First-principles data

wurtzite Zn0.67Mg0.33O in which Na replaces 8.33% of the cations and 4.17% of the O sites are left vacant for charge compensation, stress-free, single Zn28Mg16Na4O46 special quasirandom structure, collective polarization reversal through the hexagonal-BN-like intermediate by r2SCAN (remark: not checked against measurements) → transition-state energy for polarization switching, relative to the initial polar state 53.5 meV per formula unit, energy difference between the reversed and initial states at fixed dopant positions 12.0 meV per formula unit, c-axis spontaneous polarization, half the polarization change on switching 72.7 μC cm⁻²
Zn and Ge co-doped wurtzite GaN (12.5% and 12.5% of cation sites, respectively), stress-free, single Ga36Zn6Ge6N48 special quasirandom structure, collective polarization reversal through the hexagonal-BN-like intermediate by r2SCAN (remark: not checked against measurements) → transition-state energy for polarization switching, relative to the initial polar state 457.7 meV per formula unit, energy difference between the reversed and initial states at fixed dopant positions -0.5 meV per formula unit, c-axis spontaneous polarization, half the polarization change on switching 133.6 μC cm⁻²
Al/F co-substituted polar orthorhombic Hf0.5Zr0.5O2, Al at 6.25% of the cation sublattice and F at 3.12% of the anion sublattice, σ = 0, one Hf15Zr15Al2O62F2 SQS supercell, coherent polarization reversal with polar/spacer layer exchange by r2SCAN (remark: not checked against measurements; another path to the same state is lower) → transition-state energy for polarization switching, relative to the initial polar state 44.8 meV per formula unit
wurtzite-structure BeO with 8.33% of its cation sites occupied by Mg, zero stress, single Be44Mg4O48 SQS, lowest-energy unconstrained switching path found, 48 f.u. reversed by LDA (remark: not checked against measurements) → transition-state energy for polarization switching, relative to the initial polar state 50.0 meV per formula unit